Simulation summary

Task: estimate the r²SCAN+rVV10 result for BiLaO2Te (#107).
Answer: donor level depth E_C − E_D (hydrogenic model) 1.2 meV, donor Bohr radius 97.4 Å and ε_static (point-charge screening) 63.8

Q: What does r²SCAN+rVV10 give for BeGa2GeAs4 (I-42m)?
A: The donor level depth E_C − E_D (hydrogenic model) is 18.4 meV, the donor Bohr radius is 30.7 Å and the ε_static (point-charge screening) is 12.7.